HSE gives Zn4BeS5 in #119 a calculated least direct gap of 3.76 eV.

HSE gives Cs2RbMg3F9 in #166 a calculated least direct gap of 9.15 eV.

HSE gives Ca5Al6V4O24 in #98 a calculated least direct gap of 3.43 eV and an energy above competing phases of 93 meV/atom.

HSE predicts that Sr4PdSe3 in #187 has a calculated least direct gap of 0.44 eV and a calculated band gap with spin-orbit coupling of 0.33 eV.

HSE gives CaLa5Si12ON21 in #1 a calculated least direct gap of 4.45 eV, a density of 4.60 g/cm³ and an energy above competing phases of 14 meV/atom.

r2SCANh predicts that Ga4SnO8 in #12 has a calculated least direct gap of 3.94 eV, a calculated band gap with spin-orbit coupling of 3.91 eV, a density of 5.87 g/cm³ and an energy above competing phases of 10 meV/atom.

HSE gives LuAl(BO3)2 in #148 a calculated least direct gap of 7.91 eV and a calculated band gap with spin-orbit coupling of 7.76 eV.

r2SCAN+rVV10 gives Sr2Bi2O7 in #74 a calculated least direct gap of 1.07 eV.